{"formula": "amorphous Ti₀.₆Si₀.₃₃Te₀.₀₇Ox", "xc": "r2SCAN+rVV10", "remark": "a learned potential made the glass", "density [g/cm³]": 3.390, "Young's modulus [GPa]": 76.6, "mean coordination of the cations": 4.67, "mean bond length [Å]": 1.814, "formation energy [eV/atom]": -3.01}
{"formula": "amorphous Se₀.₅₄Sb₀.₂₇Si₀.₁₉", "xc": "r2SCAN+rVV10", "remark": "a learned potential made the glass", "density [g/cm³]": 4.280, "Young's modulus [GPa]": 15.5, "mean coordination": 2.67, "mean bond length [Å]": 2.491, "formation energy [eV/atom]": -0.249}
{"formula": "amorphous Al₀.₃₂La₀.₂₆Ba₀.₂₁Zr₀.₂₁O₁.₅", "xc": "r2SCAN+rVV10", "remark": "a learned potential made the glass", "density [g/cm³]": 4.988, "Young's modulus [GPa]": 77.0, "mean coordination of the cations": 5.79, "mean bond length [Å]": 2.315, "formation energy [eV/atom]": -3.45}
{"formula": "amorphous Se₀.₅₃Ge₀.₂₅Te₀.₁₄Si₀.₀₈", "xc": "r2SCAN+rVV10", "remark": "a learned potential made the glass", "density [g/cm³]": 4.290, "Young's modulus [GPa]": 18.7, "mean coordination": 2.66, "formation energy [eV/atom]": -0.201}
{"formula": "amorphous As₀.₃₃Sb₀.₃₁S₀.₂₆Se₀.₁", "xc": "r2SCAN+rVV10", "remark": "a learned potential made the glass", "density [g/cm³]": 4.673, "Young's modulus [GPa]": 21.0, "mean coordination": 2.70, "mean bond length [Å]": 2.554, "formation energy [eV/atom]": -0.0456}
{"formula": "amorphous (HfO₂)₀.₇₂₆(Ta₂O₅)₀.₂₇₄", "xc": "r2SCAN+rVV10", "remark": "a learned potential made the glass", "density [g/cm³]": 8.440, "Young's modulus [GPa]": 118, "mean coordination of the cations": 6.03, "mean bond length [Å]": 2.049, "formation energy [eV/atom]": -3.39}
{"formula": "amorphous Si68Zr20Al7Sr5 oxide", "xc": "r2SCAN+rVV10", "remark": "a learned potential made the glass", "density [g/cm³]": 3.004, "Young's modulus [GPa]": 75.8, "mean coordination of the cations": 4.54, "mean bond length [Å]": 1.830, "formation energy [eV/atom]": -3.12}
{"formula": "amorphous Ta₀.₅₂Zr₀.₄₈O₂.₂₆", "xc": "r2SCAN+rVV10", "remark": "a learned potential made the glass", "density [g/cm³]": 6.840, "Young's modulus [GPa]": 111, "mean coordination of the cations": 6.14, "mean bond length [Å]": 2.051, "formation energy [eV/atom]": -3.31}
{"formula": "amorphous Se₀.₆₅Sb₀.₂₂Ge₀.₁₃", "xc": "r2SCAN+rVV10", "remark": "a learned potential made the glass", "density [g/cm³]": 4.711, "Young's modulus [GPa]": 16.1, "mean coordination": 2.55, "mean bond length [Å]": 2.521, "formation energy [eV/atom]": -0.183}
{"formula": "amorphous Te₀.₈₇Ge₀.₁₃", "xc": "r2SCAN+rVV10", "remark": "a learned potential made the glass", "density [g/cm³]": 5.572, "Young's modulus [GPa]": 19.8, "mean coordination": 2.43, "mean bond length [Å]": 2.757, "formation energy [eV/atom]": 0.0960}
{"formula": "amorphous Sn65In29W6 oxide", "xc": "r2SCAN+rVV10", "remark": "a learned potential made the glass", "density [g/cm³]": 6.768, "Young's modulus [GPa]": 113, "mean coordination of the cations": 5.79, "mean bond length [Å]": 2.079, "formation energy [eV/atom]": -1.80}
{"formula": "amorphous Pb₀.₅Hf₀.₂₆La₀.₁₄W₀.₁O₁.₅₃", "xc": "r2SCAN+rVV10", "remark": "a learned potential made the glass", "density [g/cm³]": 8.174, "Young's modulus [GPa]": 50.3, "mean coordination of the cations": 5.29, "mean bond length [Å]": 2.269, "formation energy [eV/atom]": -2.52}
{"formula": "amorphous Se₀.₉₂Sn₀.₀₈", "xc": "r2SCAN+rVV10", "remark": "a learned potential made the glass", "density [g/cm³]": 4.375, "Young's modulus [GPa]": 13.5, "mean coordination": 2.17, "mean bond length [Å]": 2.425, "formation energy [eV/atom]": 0.00371}
{"formula": "amorphous As₀.₄₅Te₀.₃₇Ge₀.₁₈", "xc": "r2SCAN+rVV10", "remark": "a learned potential made the glass", "density [g/cm³]": 5.178, "Young's modulus [GPa]": 23.5, "mean coordination": 2.82, "mean bond length [Å]": 2.573, "formation energy [eV/atom]": 0.0934}
{"formula": "amorphous Te₀.₃₈S₀.₂₂Ge₀.₂Sb₀.₂", "xc": "r2SCAN+rVV10", "remark": "a learned potential made the glass", "density [g/cm³]": 4.965, "Young's modulus [GPa]": 20.9, "mean coordination": 2.63, "mean bond length [Å]": 2.615, "formation energy [eV/atom]": -0.0629}
{"formula": "amorphous Si78Zr22 oxynitride with 29% N", "xc": "r2SCAN+rVV10", "remark": "a learned potential made the glass", "density [g/cm³]": 3.240, "Young's modulus [GPa]": 123, "mean coordination of the cations": 4.37, "mean bond length [Å]": 1.795, "formation energy [eV/atom]": -2.46}
{"formula": "amorphous Si₀.₄₂Sr₀.₂₉Y₀.₂₉O₁.₅₇", "xc": "a learned potential", "density [g/cm³]": 3.909, "number density [atoms/nm³]": 68.62, "mean coordination of the cations": 5.636}
{"formula": "amorphous W₀.₇₇Cu₀.₂₃", "xc": "DFT-r2SCAN", "remark": "a learned potential made the glass", "density [g/cm³]": 16.88, "mean coordination": 12.6, "mean bond length [Å]": 2.808, "formation energy [eV/atom]": 0.453}
{"formula": "amorphous In₀.₅₇Zn₀.₃₈Si₀.₀₅O₁.₃₃", "xc": "r2SCAN+rVV10", "remark": "a learned potential made the glass", "density [g/cm³]": 6.310, "Young's modulus [GPa]": 104, "mean coordination of the cations": 5.01, "mean bond length [Å]": 2.081, "formation energy [eV/atom]": -1.77}
{"formula": "amorphous Al40Sn34In26 oxide", "xc": "r2SCAN+rVV10", "remark": "a learned potential made the glass", "density [g/cm³]": 5.586, "Young's modulus [GPa]": 130, "mean coordination of the cations": 5.39, "mean bond length [Å]": 2.005, "formation energy [eV/atom]": -2.30}
{"formula": "amorphous Sb38Ge30Te32", "xc": "r2SCAN+rVV10", "remark": "a learned potential made the glass", "density [g/cm³]": 5.821, "Young's modulus [GPa]": 34.3, "mean coordination": 3.10, "mean bond length [Å]": 2.753, "formation energy [eV/atom]": 0.0883}
{"formula": "amorphous In₀.₄₅Zn₀.₃₂Ge₀.₂₃O₁.₄₆", "xc": "r2SCAN+rVV10", "remark": "a learned potential made the glass", "density [g/cm³]": 5.893, "Young's modulus [GPa]": 92.8, "mean coordination of the cations": 4.92, "mean bond length [Å]": 2.037, "formation energy [eV/atom]": -1.72}
{"formula": "amorphous lanthanum oxide", "xc": "r2SCAN+rVV10", "remark": "a learned potential made the glass", "density [g/cm³]": 6.130, "Young's modulus [GPa]": 70.7, "mean coordination of the cations": 6.18, "mean bond length [Å]": 2.445, "formation energy [eV/atom]": -3.62}
{"formula": "amorphous Co78Fe11Zr11", "xc": "DFT-r2SCAN", "remark": "a learned potential made the glass", "density [g/cm³]": 8.419, "mean coordination": 12.6, "mean bond length [Å]": 2.594, "formation energy [eV/atom]": 0.00272}